DFT results

compound; space group; case; functional; result
RbPbAs; P6_3mc, hexagonal; neutral missing Rb atom, 24-atom supercell; r2SCAN; "average outward relaxation of the first-neighbor shell around the defect 0.005 angstrom; greatest distance moved by any host atom 0.051 angstrom"
Ca2Ir3ZnGa4; P-4m2, tetragonal; neutral Ir-on-Ca antisite defect, 30-atom supercell; PBEsol; "average outward relaxation of the first-neighbor shell around the defect -0.031 angstrom; greatest distance moved by any host atom 0.189 angstrom"
MgY4Ag5; P4/mmm, tetragonal; neutral missing Ag atom (site 1 of 3), 40-atom supercell; r2SCAN; "average outward relaxation of the first-neighbor shell around the defect -0.040 angstrom; greatest distance moved by any host atom 0.112 angstrom"
MoNiB2; Pnma, orthorhombic; neutral Ni-on-Mo antisite defect, 32-atom supercell; r2SCAN; "average outward relaxation of the first-neighbor shell around the defect -0.022 angstrom; greatest distance moved by any host atom 0.080 angstrom"
HfPdZn4; P4/mmm, tetragonal; neutral Pd-on-Zn antisite defect (13-fold site), 24-atom supercell; r2SCAN; "average outward relaxation of the first-neighbor shell around the defect 0.009 angstrom; greatest distance moved by any host atom 0.040 angstrom"
InNH5OF4; P-1; neutral F vacancy (site 3 of 4), 24-atom cell; r2SCAN; average outward relaxation of the first-neighbor shell around the defect -0.172 angstrom
BaAg2SiSTe3; P1; neutral S-on-Te antisite (site 2 of 3), 32-atom cell; PBEsol; "average outward relaxation of the first-neighbor shell around the defect -0.024 angstrom; greatest distance moved by any host atom 0.183 angstrom"
ordered Hf0.5Zr0.5O2; I4_1/amd, tetragonal; neutral Zr-on-Hf antisite defect, 24-atom supercell; r2SCAN; "average outward relaxation of the first-neighbor shell around the defect 0.015 angstrom; greatest distance moved by any host atom 0.015 angstrom"
Sc3Rh2PdGa3; P31m; neutral Sc-on-Ga antisite, 27-atom cell; r2SCAN; "average outward relaxation of the first-neighbor shell around the defect 0.106 angstrom; greatest distance moved by any host atom 0.357 angstrom"
ordered In0.25Ga0.125Al0.625N; Cm, monoclinic; neutral missing N atom (site 8 of 8), 32-atom supercell; r2SCAN; "average outward relaxation of the first-neighbor shell around the defect -0.029 angstrom; greatest distance moved by any host atom 0.107 angstrom"
Sr3Zn8Ga3; P-1; neutral Sr vacancy (next to 4 Ga and 12 Zn), 28-atom cell; r2SCAN; "average outward relaxation of the first-neighbor shell around the defect -0.083 angstrom; greatest distance moved by any host atom 0.496 angstrom"
Cu2STe; I-42d; neutral S vacancy, 32-atom cell; r2SCAN; "average outward relaxation of the first-neighbor shell around the defect 0.944 angstrom; greatest distance moved by any host atom 0.949 angstrom"
Fe5Pt4Pd; C2/m, monoclinic; neutral Pt-on-Fe antisite defect (site 2 of 3), 30-atom supercell; PBEsol; "average outward relaxation of the first-neighbor shell around the defect 0.029 angstrom; greatest distance moved by any host atom 0.063 angstrom"
La5InTe4; I4/m, tetragonal; neutral missing La atom (next to 1 In and 5 Te), 30-atom supercell; r2SCAN; "average outward relaxation of the first-neighbor shell around the defect -0.008 angstrom; greatest distance moved by any host atom 0.038 angstrom"
AuCu4; Immm, orthorhombic; neutral missing Cu atom (next to 1 Au and 11 Cu), 35-atom supercell; r2SCAN; "average outward relaxation of the first-neighbor shell around the defect -0.023 angstrom; greatest distance moved by any host atom 0.047 angstrom"
Sb3Se4; R-3m, rhombohedral; neutral missing Se atom (3-fold site), 49-atom supercell; r2SCAN+D3(BJ); "average outward relaxation of the first-neighbor shell around the defect -0.140 angstrom; greatest distance moved by any host atom 0.262 angstrom"